Simulation summary

tantalum telluride (TaTe4) (#124) (-2.4% isotropic strain within the (001) plane) was studied in GGA-PBEsol (remark: without LO-TO splitting), where its highest-frequency Γ mode without LO–TO splitting equals 186 cm-1. Within GGA-PBEsol, nickel tungsten oxide (NiWO4) (#13) (-3% isotropic strain within the (100) plane) is found to have a longest O bond length in the first coordination shell of 2.085 Å and an ε⊥ (normal to the (100) plane) of 3.504 %. Within GGA-PBEsol, SnGe2O6 (#15) is found to have a lowest q = 0 optical phonon frequency ν_opt (minus sign if imaginary) of 57.15 cm-1. niobium molybdenum oxide (Nb2MoO6) (#136) was studied in LAK, where its computed Eg equals 0.00 eV.